ωB97X-D3(BJ) run on gas-phase insertion reaction of SiF2 with SiH2Cl2 giving SiHCl2SiHF2 finished: Si–H interatomic distance for the bond that reacts in the first reactant = 1.47 Å, Mayer's bond order for the reacting silicon-hydrogen bond in the first-listed reactant = 0.94, Si partial charge in the first reactant (Hirshfeld scheme) = 0.35 e
B3LYP-D4/C-PCM run on the first transition state in the aqueous oxidation of the Si-H bond of SiF3-H by peracetic acid, 3 further explicit waters, etchant at 1 mol/L, multistep oxidation; at this point: Si-O forms and H transfer finished: r(Si–H_leaving) = 1.454 Å, imaginary-mode frequency νi (magnitude) = 68 cm-1, Si-O distance (forming bond) = 2.210 Å, attack angle relative to the bond to the leaving group = 82 degrees
ωB97X-D3(BJ) run on gas-phase formation of SiCl3I and SiH3I from SiHCl3 and SiH2I2 via ligand exchange finished: Si–H interatomic distance for the bond that reacts in the first reactant = 1.47 Å, Mayer's bond order for the reacting silicon-hydrogen bond in the first-listed reactant = 0.94, Si partial charge in the first reactant (Hirshfeld scheme) = 0.35 e, separation between the Si and I atoms of the second reactant's reacting bond = 2.41 Å, MBO of the reacting Si–I bond in reactant 2 = 1.18, net atomic charge of Si in the second reactant from Hirshfeld analysis = 0.24 e
ωB97X-D3(BJ) run on the gas-phase abstraction SiH2I2 + OH → SiHI2 + H2O finished: Si–H interatomic distance for the bond that reacts in the first reactant = 1.48 Å, Mayer's bond order for the reacting silicon-hydrogen bond in the first-listed reactant = 0.94, Si partial charge in the first reactant (Hirshfeld scheme) = 0.24 e
B3LYP-D4/C-PCM run on transition state in the aqueous cleavage of the Si-H bond of Si(SiH3)3-H (a cluster model of silicon) by HF with H3O⁺, 3 further explicit waters, etchant at 1 mol/L, its parts already together, direct path with no adduct; at this point: Si-F forms, Si-H breaks and 3 H transfers finished: r(Si–H_leaving) = 1.744 Å, imaginary-mode frequency νi (magnitude) = 1001 cm-1, Si-F distance (forming bond) = 1.840 Å, attack angle relative to the bond to the leaving group = 180 degrees
ωB97X-D3(BJ) run on gaseous SiH2F(NsBu2), name: (di-sec-butylamino)fluorosilane finished: Si(center)–H(ligand) distance = 1.480 Å, Si–F distance = 1.616 Å, Si–N distance = 1.695 Å, minimum F-Si-H angle = 104 degrees, largest ∠F–Si–H = 105 degrees, bond angle ∠(F–Si–N) = 115 degrees
ωB97X-D3(BJ) run on activated complex of the gas-phase reaction in which Si2H6 silylates SiH3N(CH3)2 to yield CH3N(CH3)SiH2SiH3 and SiH4, on the singlet potential energy surface finished: Si-H distance (forming bond) = 1.72 Å, MBO of the forming Si–H bond = 0.38
B3LYP-D4/C-PCM run on the intermediate in the aqueous oxidation of the Si-H bond of Si(GeH3)2(SiH3)-H (a cluster model of SiGe) by H2O2, 3 further explicit waters, etchant at 1 mol/L, multistep oxidation; at this point: adduct finished: r(Si–H_leaving) = 1.494 Å, new-bond length d(Si–O) = 1.956 Å, angle θ between the newly formed bond and the bond to the leaving group (LG) = 87 degrees
ωB97X-D3(BJ) run on gaseous SiHCl2I⁻, doublet, anion of: dichloroiodosilane finished: Si–H distance = 1.488 Å, shortest centre–ligand Si–Cl bond distance = 2.115 Å, max. central atom-ligand distance d(Si-Cl) = 2.206 Å, Si–I distance = 2.739 Å, angle subtended at Si by two Cl atoms = 100 degrees, minimum Cl-Si-H angle = 97 degrees
B3LYP-D4/C-PCM run on fourth intermediate in the aqueous oxidation of the Si-H bond of Si(NH2)3-H (a cluster model of hydrogen-rich nitride or polysilazane) by H2O2, 3 further explicit waters, etchant at 1 mol/L, multistep oxidation; at this point: adduct finished: r(Si–H_leaving) = 1.517 Å
B3LYP-D4/C-PCM run on second transition state in the aqueous cleavage of the Si-H bond of SiH3-H by OH⁻, 3 further explicit waters, etchant at 1 mol/L, associative path; at this point: Si-H breaks finished: r(Si–H_leaving) = 2.254 Å, imaginary-mode frequency νi (magnitude) = 245 cm-1
ωB97X-D3(BJ) run on gaseous SiH3(CF3), name: (trifluoromethyl)silane finished: Si(center)–H(ligand) distance = 1.477 Å, Si–C distance = 1.931 Å, bond angle ∠(C–Si–H) = 107 degrees, angle subtended at Si by two H atoms = 112 degrees
ωB97X-D3(BJ) run on gas-phase oxidative addition Ru(acac)2(CO) + SiH4 → RuH(SiH3)(acac)2(CO), acac: acetylacetonate (remark: a species has a lower, rearranged form) finished: r_Si–H (broken bond, product geometry) = 3.59 Å, product Mayer bond order for the broken silicon–hydrogen bond = 0.00, d(Ru–Si) of the new bond in the product = 2.41 Å, Mayer bond order of the product's new ruthenium–silicon bond = 0.79, d(Ru–H) of the new bond in the product = 1.60 Å, Mayer bond order of the product's new ruthenium–hydrogen bond = 0.69
ωB97X-D3(BJ) run on pre-reaction complex of the gas-phase ligand exchange SiH2Cl2 + Al(C2H5)3 → SiHCl2CH2CH3 + AlH(C2H5)2, singlet state finished: d(Si–H) for the bond broken by the reaction = 1.47 Å, Si-H MBO (bond broken on reaction) = 0.94, d(Al–C) for the bond broken by the reaction = 1.97 Å, Al-C MBO (bond broken on reaction) = 1.00, r(Si–C) for the bond made in the reaction = 3.45 Å, Mayer bond order of the Si–C bond formed in the reaction = 0.02
ωB97X-D3(BJ) run on SiH3N(CH3)2 + Zn(C2H5)2 → SiH2(CH2CH3)(N(CH3)2) + ZnH(C2H5) (ligand exchange, gas phase) finished: Si–H interatomic distance for the bond that reacts in the first reactant = 1.49 Å, Mayer's bond order for the reacting silicon-hydrogen bond in the first-listed reactant = 0.95, Si partial charge in the first reactant (Hirshfeld scheme) = 0.34 e, separation between the Zn and C atoms of the second reactant's reacting bond = 1.96 Å, MBO of the reacting Zn–C bond in reactant 2 = 0.97, net atomic charge of Zn in the second reactant from Hirshfeld analysis = 0.48 e
ωB97X-D3(BJ) run on gaseous SiH2MeCl, name: chloro(methyl)silane finished: Si(center)–H(ligand) distance = 1.480 Å, Si–C distance = 1.858 Å, Si–Cl distance = 2.062 Å, bond angle ∠(C–Si–Cl) = 109 degrees, bond angle ∠(C–Si–H) = 112 degrees, bond angle ∠(Cl–Si–H) = 107 degrees
ωB97X-D3(BJ) run on gaseous SiHMe3⁺, doublet, cation of: trimethylsilane finished: Si(center)–H(ligand) distance = 1.478 Å, shortest centre–ligand Si–C bond distance = 1.833 Å, max. central atom-ligand distance d(Si-C) = 2.235 Å, smallest ∠(C–Si–C) = 101 degrees, max. bond angle C-Si-C = 120 degrees, minimum C-Si-H angle = 95 degrees
ωB97X-D3(BJ) run on abstraction SiH2Cl2(g) + NH2(g) → SiHCl2(g) + NH3(g) finished: Si–H interatomic distance for the bond that reacts in the first reactant = 1.47 Å, Mayer's bond order for the reacting silicon-hydrogen bond in the first-listed reactant = 0.94, Si partial charge in the first reactant (Hirshfeld scheme) = 0.35 e
ωB97X-V run on transition state of the gas-phase reaction MoO2Br2 + SiH(NH2)3 → MoH(O)(OSi(NH2)3)Br2, singlet path; second reactant: a molecular model of a hydride on nitride; surface modeled: silicon nitride (remark: another of the model's groups binds in the highest saddle, which may lie too low) finished: length of the breaking Si–H bond = 1.69 Å, Mayer bond order of the breaking Si–H bond = 0.42, Mo-H distance (forming bond) = 1.82 Å, MBO of the forming Mo–H bond = 0.51, Si-O distance (forming bond) = 2.09 Å, MBO of the forming Si–O bond = 0.44
B3LYP-D4/C-PCM run on intermediate in the aqueous oxidation of the Si-H bond of Si(AsH2)(SiH3)(OH)-H (a cluster model of silicon with arsenic) by HO2⁻, 3 further explicit waters, etchant at 1 mol/L, multistep oxidation; at this point: adduct finished: r(Si–H_leaving) = 1.491 Å
B3LYP-D4/C-PCM run on the intermediate in the aqueous cleavage of the Si-H bond of SiH(SiH3)2-H (a cluster model of silicon) by NH2O⁻, 3 further explicit waters, etchant at 1 mol/L, associative path; at this point: adduct finished: r(Si–H_leaving) = 1.501 Å, new-bond length d(Si–O) = 1.950 Å, angle θ between the newly formed bond and the bond to the leaving group (LG) = 87 degrees
B3LYP-D4/C-PCM run on intermediate in the aqueous oxidation of the Si-H bond of Si(SiH3)F2-H (a cluster model of silicon) by H2O2, 3 further explicit waters, etchant at 1 mol/L, multistep oxidation; at this point: adduct finished: r(Si–H_leaving) = 1.480 Å, new-bond length d(Si–O) = 1.837 Å, angle θ between the newly formed bond and the bond to the leaving group (LG) = 91 degrees
B3LYP-D4/C-PCM run on the intermediate in the aqueous oxidation of the Si-H bond of SiH3-H by HO2⁻, 3 further explicit waters, etchant at 1 mol/L, multistep oxidation; at this point: adduct finished: r(Si–H_leaving) = 1.497 Å, new-bond length d(Si–O) = 2.000 Å, angle θ between the newly formed bond and the bond to the leaving group (LG) = 86 degrees
ωB97X-D3(BJ) run on gas-phase insertion SiH(N(CH3)2)3 + SiH2 → CH3N(CH3)Si(N(CH3)2)(SiH3)N(CH3)CH3 finished: Si–H interatomic distance for the bond that reacts in the first reactant = 1.49 Å, Mayer's bond order for the reacting silicon-hydrogen bond in the first-listed reactant = 0.97, Si partial charge in the first reactant (Hirshfeld scheme) = 0.41 e